DFT results

- CrVO3 (R-3, no. 148): r2SCAN+U site magnetic moment (max.) 2.41 μ_B, magnetization 0.00 T, energy of the lowest non-ferromagnetic order relative to the ferromagnetic state -22 meV per magnetic atom